DFT results

Calculations on an O atom (bonded to 3 Hf at 1.94 to 2.21 Å; 3.2 Å from the defect's centre; 1.9 Å into the amorphous HfO2 from the interface) at an O vacancy with 2 N in place of 2 O beside it (charge +2; 0.8 Å into the amorphous InGaZn4O7 from the interface) in a stack of amorphous HfO2 on amorphous InGaZn4O7 with PBEsol ΔSCF on HSE06 geometries (remark: atoms' shifts narrowly missed their lab check; one small model of the interface; includes a wider rearrangement of the stack; atoms move off their sites) yield a core-level O 1s binding-energy shift (relative to the same atom without the defect) of 0.80 eV, an initial-state part of the O 1s shift (relative to the same atom without the defect) of 0.71 eV and a final-state (screening) part of the O 1s shift (relative to the same atom without the defect) of 0.09 eV.
Calculations on an O atom (bonded to 1 H at 0.96 Å and 2 Al at 1.81 to 1.87 Å; bonded to the added H; 3.6 Å into the amorphous Al2O3 from the interface) at interstitial H (charge +1; 4.2 Å into the amorphous Al2O3 from the interface) in a stack of bixbyite In2O3(001) capped with amorphous Al2O3 with PBEsol ΔSCF on HSE06 geometries (remark: atoms' shifts narrowly missed their lab check; one small model of the interface; includes a wider rearrangement of the stack; includes this model's interface dipole) yield a core-level O 1s binding-energy shift (relative to the mean line inside the bixbyite In2O3 without the defect) of 2.92 eV, an initial-state part of the O 1s shift (relative to the mean line inside the bixbyite In2O3 without the defect) of 1.05 eV and a final-state (screening) part of the O 1s shift (relative to the mean line inside the bixbyite In2O3 without the defect) of 1.87 eV.
Calculations on an O atom (neighbours Ga at 1.82 Å (which has 4 O), Zn at 1.93 Å (4 O), Zn at 1.93 Å (4 O); 3.33 Å from the defect) at an O vacancy holding one H (charge +1; as H on metal; the missing O was bonded to 1 Ga and 3 Zn; nearest metals Ga at 1.8 Å, Zn at 1.9 Å, Zn at 2.4 Å, Zn at 3.0 Å and Zn at 3.2 Å) in Ga-Zn-O in the amorphous phase (Ga:Zn at. ratio 1:2) with HSE06 ΔSCF on r²SCAN geometries (remark: not checked against measurements; a learned potential made the glass; without the cell's charged background, about 0.2 eV higher per unit of positive charge) yield a core-level O 1s binding-energy shift (relative to its element's mean in the defect-free film) of -0.19 eV.
Calculations on an O atom (neighbours Ga at 2.01 Å (which has 6 O), In at 2.17 Å (6 O), Zn at 2.22 Å (5 O), In at 2.26 Å (5 O)) in amorphous multicomponent oxide with In, Ga and Zn cations in a mole ratio of 2:1:2 (quenched sample no. 4, free of defects) with LAK ΔSCF on r²SCAN geometries (remark: not checked against measurements; a learned potential made the glass) yield a core-level O 1s binding-energy shift (relative to its element's mean in the defect-free film) of -0.29 eV.
Calculations on an O atom (bonded to 2 Si at 1.58 to 1.84 Å with an angle of 115°; 1.8 Å from the defect's centre; 3.0 Å into the amorphous SiO2 from the interface at the Si face (0001) of 4H-SiC) at a Si dangling bond (backed by three O) (charge -1; 4.7 Å into the amorphous SiO2 from the interface at the Si face (0001) of 4H-SiC) in a stack of 4H-SiC slab with SiO2-covered polar surfaces with HSE06 ΔSCF (remark: atoms' shifts narrowly missed their lab check; one small model of the interface) yield a core-level O 1s binding-energy shift (relative to the mean line inside the amorphous SiO2 without the defect) of -2.72 eV.
With HSE06 ΔSCF, we obtain for an O atom (bonded to 2 Si at 1.62 to 1.64 Å with an angle of 132°; 3.1 Å from the defect's centre; 2.9 Å into the amorphous SiO2 from the interface) at an O vacancy (charge 0; 0.2 Å into the Si0.75Ge0.25 from the interface) in a stack of SiO2/Si0.75Ge0.25(001) system with the in-plane lattice parameter fixed to that of Si (remark: atoms' shifts narrowly missed their lab check; one small model of the interface; the alloy is an ordered stand-in) a core-level O 1s binding-energy shift (relative to the mean line inside the amorphous SiO2 without the defect) of -0.15 eV.
With r²SCAN ΔSCF, we obtain for an O atom (of a hydroxyl; neighbours Zn at 1.97 Å (which has 4 O), Ga at 2.07 Å (5 O), Ga at 2.11 Å (5 O); H at 0.978 Å; 0.98 Å from the defect) at an O vacancy holding two H (charge +2; as one H on metal and a hydroxyl; the missing O was bonded to 1 In and 3 Zn; nearest metals In at 2.0 Å, Zn at 2.1 Å, Zn at 2.3 Å, Zn at 2.8 Å and Zn at 3.1 Å) in amorphous multicomponent oxide with In, Ga and Zn cations in a mole ratio of 3:1:1 (remark: a learned potential made the glass; without the cell's charged background, about 0.2 eV higher per unit of positive charge) a core-level O 1s binding-energy shift (relative to its element's mean in the defect-free film) of 1.79 eV.
Calculations on the complex formed by oxygen incorporated on the nitrogen sublattice and oxygen incorporated on the nitrogen sublattice in zinc blende BN (charge 0, atom: O with 3 B at 1.53 to 1.54 Å, part of the defect) with PBEsol ΔSCF on r²SCAN geometries (remark: such values missed their lab check) yield a core-level O 1s binding-energy shift (relative to O on N's site at charge +1) of -1.66 eV.
Calculations on an O atom (bonded to 1 H at 0.96 Å and 1 Si at 1.61 Å with an angle of 121°; 5.3 Å into the amorphous SiO2 from the interface) in a stack of SiO2 on Si(001) under 1.5% biaxial tension with HSE06 ΔSCF (remark: atoms' shifts narrowly missed their lab check; one small model of the interface) yield a core-level O 1s binding-energy shift (relative to the mean line inside the amorphous SiO2) of -0.27 eV.
With r²SCAN ΔSCF, we obtain for an O atom (neighbours Ga at 1.90 Å (which has 5 O), Zn at 1.99 Å (4 O), Zn at 2.03 Å (4 O), In at 2.61 Å (6 O)) in amorphous In-Ga-Zn oxide (In:Ga:Zn = 2:1:3) (defect-free, quenched sample 1) (remark: not checked against measurements; a learned potential made the glass) a core-level O 1s binding-energy shift (relative to its element's mean in the defect-free film) of 0.09 eV.
With LAK ΔSCF on r²SCAN geometries, we obtain for an O atom (neighbours Ga at 1.83 Å (which has 4 O), Ga at 1.93 Å (4 O), Ga at 2.02 Å (5 O); 2.38 Å from the defect) at an O vacancy (charge 0; the missing O was bonded to 4 Ga; nearest metals Ga at 1.4 Å, Ga at 2.0 Å, Ga at 2.1 Å, Ga at 2.2 Å and Ga at 3.4 Å) in Ga2O3 (amorphous) (remark: not checked against measurements; a learned potential made the glass) a core-level O 1s binding-energy shift (relative to its element's mean in the defect-free film) of 0.09 eV.
Calculations on an O atom (in O3; bonded to O, and to C of the surface) of reacted O3 (turned into CH3O3 (with CH3 from the slab, on Si)) on CH3-terminated α-cristobalite SiO2(101) (4.9 Si-CH3/nm²) (surface coverage 0.61 nm⁻²) with r²SCAN ΔSCF on r²SCAN+rVV10 geometries (remark: not checked against measurements; other products may be lower; less sure, as electrons probably drifted into a level that the hole pulls down) yield a core-level O 1s binding-energy shift (relative to O bonded to O in gaseous O3) of -2.73 eV and a final-state (screening) part of the O 1s shift (relative to O bonded to O in gaseous O3) of -1.56 eV.